[PBEsol + Boltzmann transport with a constant relaxation time] PdH [Fm-3m], r2SCAN structure (remark: the same calculation in r2SCAN missed its lab check on Hall coefficients for a constant mean free path; the lattice has imaginary phonons at 295 K in one or more functionals): weak-field ordinary Hall coefficient at 295 K = -0.787 ×10⁻¹⁰ m³/C